Calculated properties

crystal, case, method, remark, site-averaged electrostatic potential difference φ_8 − φ_7 (layers indexed bottom to top) [mV]
an 8-layer stack of MoS2 in AbA BcB CaC AbA BcB CaC AbA BcB stacking, "sites lettered from the bottom, anions in capitals", rev-vdW-DF2 with spin-orbit coupling, not checked against measurements, -71.6